Simulation summary

With r2SCAN, we obtain for the (111) CePtSi$_2$ surface (#63) a surface formation energy of 1.37 J/m².
With Boltzmann equation in r²SCAN+rVV10, with Hg's mass set to 112.4, we obtain for Ag$_2$HgGeTe$_4$ (#82) (temperature: 300, grain: 20, mass of: Hg, mass: 112.4) a wave-like tunneling fraction of the lattice thermal conductivity at 300 K from the Boltzmann transport equation in r2SCAN with the mass of one element altered of 22.23 %, a r2SCAN BTE 4ph share of heat-carrying phonon scattering at T = 300 K with mass substitution on one element of 33.5 %, a mean free path above which phonons carry half of the heat at 300 K (Boltzmann transport equation, r²SCAN, altered mass for one element) of 6.6 nm, a r2SCAN phonon thermal conductivity in the a direction at 300 K from Boltzmann transport theory with one element's mass artificially altered of 0.53 W/m-K, a κ$_l$,b (300 K, BTE, r2SCAN, mass substitution on one element) of 0.53 W/m-K and a c-axis lattice thermal conductivity at 300 K from the Boltzmann transport equation in r2SCAN with the atomic mass of one element altered of 0.43 W/m-K.